Calculated properties

Task: estimate the optB88-vdW result for the Pb4GeTe5 (11-20) surface (space group R-3m, #166) (slab thickness = 8.9 Å).
Answer: calculated band gap 0.85 eV

Q: What does HSE give for the (001) surface of CaTiF6 (space group Fm-3m) (12.3 Å film)?
A: The calculated band gap is 6.75 eV.

Q: What does r²SCAN give for the (100) surface of Zr4RhGa (space group I422) (9.9 Å film)?
A: The calculated band gap is 0.00 eV.

Task: estimate the GGA-PBEsol result for a slab cut parallel to the (100) plane of Pt2AgZn2 (ca. 7 Å thick, in the ordered crystal's own setting, outermost Pt sites occupied by Ni).
Answer: calculated band gap 0.00 eV